Cl solute atom in the Σ9 (114)/[1-10] symmetric tilt GB of face-centred cubic Ir (one solute atom per 1.25 nm²) was studied in DFT (PBEsol) (remark: the same calculation in r2SCAN missed its lab check), where its lowest segregation energy, referenced to a substitutional site in bulk Ir (negative values favour segregation) equals -2.08 eV.
Within ωB97M-V//r²SCAN+rVV10 with a CCSD(T) cluster correction, the etch step (*NH)2(*O)SiF + H(g) → (*NH)(*O)SiHF + *NH• (H• breaking the Si-N back bond, from the Si side; NH in place of two of the site's O neighbours) on hydroxylated α-cristobalite SiO2(101) with 4.9 single silanols per nm² (1.63 nm² cell) (remark: not checked against measurements; the product is barely a minimum) is found to have a product energy with respect to the separated reactants of 1.31 eV.